Calculated properties

formula & symmetry & case & theory & remark & result \\
\hline
Ca5Pd2Ge & Fmmm & - & HSE06 & - & density of states within about 0.4 eV of the Fermi level 0.436 states/eV per atom \\
Rb$_2$TcF$_6$ & P$\bar{3}$m1 & neutral Rb vacancy, 27-atom cell & r²SCAN+D3(BJ) & doubtful: the average over energy may be far from the value at the Fermi level itself, and can even change the other way & density of states within about 0.4 eV of the Fermi level 0.962 states/eV per atom \\
MgCdSe2 & P-4m2 & Bi substituting for Se, 1 in 16 & r2SCAN & - & substitution energy 3.4 eV \\
(010) RhPtGe$_2$ surface & Pmn2$_1$ & 5.5 Å film & r2SCAN & - & mean distance to the nearest neighbour 2.432 Å; distance between the film's outermost nuclei 4.721 Å; shortest distance between two atoms 2.401 Å \\
(11$\bar{2}$0) Cs$_2$KI$_3$ surface & P$\bar{3}$m1 & 10.5 Å film & PBEsol & - & surface energy 0.2 J/m2 \\
Mg$_6$Sb$_2$N & Fm$\bar{3}$m & - & LAK & - & density of states within about 0.4 eV of the Fermi level 0.416 states/eV per atom \\
Cd$_2$HgSe$_2$Te & Cm & neutral Te-on-Se antisite (next to 3 Cd and 1 Hg), 36-atom cell & LDA & - & computed gap between filled and empty levels 0.015 eV \\
Pb3Zr2TiO9 & Amm2 & Ta substituting for Zr, 1 in 4 & r2SCAN & - & substitution energy 2.1 eV \\
Ba$_2$TaRuO$_6$ & Fm$\bar{3}$m & - & AM05 & - & density of states within about 0.4 eV of the Fermi level 0.387 states/eV per atom; spin polarisation near the Fermi level -38.50 %; largest spin moment on one atom 0.755 μB \\
(010) LaPdCuSn$_2$ surface & P2$_1$/m & 11.1 Å film & r2SCAN & - & work function 4.0 eV \\
CsBiO$_2$ & C2/c & Sb atom occupying a Bi lattice site, 1 in 8 & WC & doubtful: it includes the strain energy of another functional's geometry & substitution energy -0.5 eV \\
Ca2LaZn2Ga2 & R-3m & - & PBEsol & - & density of states within about 0.4 eV of the Fermi level 0.561 states/eV per atom \\
Ag$_5$PO$_4$Se & P4/nmm & Si atom occupying a P lattice site, 1 in 4 & HSE06 & doubtful: it includes the strain energy of another functional's geometry & substitution energy 1.3 eV \\
YCuO$_3$ & Pbcm & - & PBEsol & - & lowest optical phonon at the zone centre (negative if imaginary) 83.26 cm⁻¹ \\
PdCu2Sn2 & P-6m2 & (11-20) surface, 6.6 Å film & PBEsol & - & density of states within about 0.2 eV of the Fermi level 0.461 states/eV per atom \\
CaV$_2$O$_5$ & Pmmn & Al atom occupying a vanadium lattice site, 1 in 8 & HSE06 & doubtful & computed widest gap near the Fermi level 2.414 eV \\